First-principles data

1. a-InGaZnO4 (cooling rate 270 K/ps), H atom (neighbours Zn at 1.78 Å (which has 3 O), Zn at 1.85 Å (5 O), In at 2.28 Å (5 O); nearest O at 2.83 and 2.92 Å) at an O vacancy holding one H (charge +1; as H on metal; the missing O was bonded to 2 In and 2 Zn; nearest metals Zn at 2.0 Å, Zn at 2.0 Å, In at 2.1 Å, Zn at 3.2 Å and Ga at 3.3 Å): LAK on r²SCAN geometries (remark: such values missed their lab check, which had only other elements; a learned potential made the glass; includes a lasting rearrangement of the glass) quadrupole coupling C_Q of ²H 0.038 MHz, field-gradient asymmetry η 0.66